First-principles data

formula  symmetry  case  theory  remark  result
CsCaAt3  P63/mmc  -  HSE06  -  calculated minimum direct band gap 3.578 eV
Mg4PdTl  I422  -  LDA  -  V/N 20.3 Å3/atom
Na₂PdH₆  Fm-3m  +1% uniaxial strain along [001]  r²SCAN  -  ΔE vs. the undeformed cell 0.126 meV/atom; stress along the uniaxial loading direction (positive for tension) 0.384 GPa
BaBe2As2  I4/mmm  -  optB88-vdW  -  formation energy per atom -0.71 eV atom⁻¹
Mg₂SnSiO₆  C2/m  -  AM05  -  effective mass of electrons 0.32 m0
La₃Y₃In₃Mg₂Al  Imm2  -  r²SCAN  without LO-TO splitting  highest phonon wavenumber at q = 0 (without LO–TO splitting) 225 cm^-1
Cu2HgSnTe4  I-42m  +0.75% shear strain between [110] and [001]  r2SCAN+D3(BJ)  -  ΔE vs. the undeformed cell 0.145 meV/atom; shear stress σ_s 0.207 GPa
ScKTe₂  P-42₁m  -  r²SCAN  without LO-TO splitting  highest phonon wavenumber at q = 0 (without LO–TO splitting) 271 cm^-1
Lu₄Se₃S₃  Pmc2₁  -  PBEsol  -  formation energy per atom -1.89 eV atom⁻¹
Rb₂NaCaF₆  Fm-3m  at 6 GPa  HSE12s  without LO-TO splitting  highest phonon wavenumber at q = 0 (without LO–TO splitting) 481 cm^-1
TaWMo2N4  Pmm2  -  PET-MAD-S 1.6 (machine-learned potential)  without LO-TO splitting  highest phonon wavenumber at q = 0 (without LO–TO splitting) 546 cm^-1
TlPS₂Se₂  P1  -  HSE06  -  formation energy per atom -0.20 eV atom⁻¹
Sc₄AsSe₃  Cmmm  +3% biaxial strain in the (001) plane  r2SCAN+rVV10  -  N(E) within ~0.2 eV of E_F 0.482 states/eV per atom; ΔE vs. the undeformed cell 17.84 meV/atom; average in-plane stress (σ_xx + σ_yy)/2 (tensile > 0) 4.554 GPa
Ge₅SSe₃Te  I4mm  -  PET-OMAD-S (machine-learned potential)  -  formation energy per atom -0.20 eV atom⁻¹
CsAuCdSe₂  Cmme  -  r²SCAN  -  low-frequency dielectric constant 10.2
Sr2FeAuP2  P-6m2  -  HISS  not the ground state; doubtful  V/N 22.7 Å3/atom